Simulation summary

HSE06 hybrid DFT run on monoclinic K2 S4 Sr1 Zn2 (space group C2/m, #12), (010) slab, film thickness 4.0 Å finished: calculated energy band gap = 3.4 eV
GGA-PBEsol run on InBiO2, (10-10) film, about 9 Å thick (on the ordered crystal's own axes), with Sb for the outermost Bi finished: ⟨dNN⟩ = 2.205 Å, vertical height h between the lowest and highest atoms = 7.565 Å, substituent–host nearest-neighbor distance in the film = 2.237 Å
SevenNet-l3i5 (machine-learned potential) run on monoclinic Bi1 Cd1 Ga1 Te1 (space group Cm, #8) finished: bulk modulus K = 35 GPa
rVV10 run on monoclinic ordered ZrSnS3.5Se0.5 (space group Pm, #6) finished: calculated highest occupied to lowest unoccupied eigenvalue gap = 0.000 eV